Compound, Symmetry, System, Theory, Remark, log₁₀ solubility of O (O/host atomic ratio) at 100 °C, log₁₀ solubility of O (O/host atomic ratio) at 400 °C, log₁₀ solubility of O (O/host atomic ratio) at 800 °C
tetragonal tantalum nitride Ta₄N₅, I4/m, "interstitial oxygen atom, in 1 bar H₂O + 1 bar H₂, provided no compound precipitates", PBEsol on rescaled r2SCAN geometries, not checked against measurements, -50.5, -29.1, -19.1
hexagonal molybdenum phosphide MoP, P-6m2, "interstitial oxygen atom, P_O₂ = 1 bar, solid solution only, compounds not considered", PBEsol on rescaled r2SCAN geometries, not checked against measurements, -9.6, -7.6, -6.6
hexagonal Ti₃SiC₂, P6₃/mmc, "interstitial oxygen atom, host C forced off its site and replaced there by O, exposed to 1 bar H₂O + 1 bar H₂, compound formation suppressed", r2SCAN+rVV10 on rescaled r2SCAN geometries, "not checked against measurements; the lowest interstitial has a host atom off its site, which may take a high barrier to reach; beyond the dilute limit, so only a formal value", 5.1, 2.0, 0.7